Calculated properties

crystal; case; theory; remark; change in strontium 3d binding energy from its perfect-crystal value [eV]
tetragonal TiSrO3; nearest-neighbor V_Sr–H_i pair, charge -1, atom: Sr with 12 O at 2.67 to 2.86 Å, 3.9 Å from the defect; PBEsol ΔSCF on r2SCAN geometries; such values missed their lab check, which had only other elements; 0.10